Formula & Symmetry & System & Theory & Remark & Result \\
\hline
Co3GaAl3 & R-3m & Pb substituting for Ga, 1 in 4 & r2SCAN & - & density of states within about 0.4 eV of the Fermi level 0.400 states/eV per atom; spin polarisation near the Fermi level 19.98 %; net spin moment of the cell 4.737 μB; largest spin moment on one atom 0.597 μB \\
LaScNiP2 (10-10) surface & P6_3mc, no. 186 & 10.4 Å thick film & r2SCAN+rVV10 & doubtful: it includes the strain energy of another functional's geometry & surface energy 2.04 J/m2 \\
CsAgBr2 (100) surface & P4/nmm, no. 129 & 10.4 Å thick film & r2SCAN & - & ionization energy 5.62 eV \\
Ba2PdAu3Ga4 & P-4m2 & neutral Ga vacancy (site 2 of 3), 30-atom cell & r2SCAN+SOC & - & density of states within about 0.4 eV of the Fermi level 0.517 states/eV per atom \\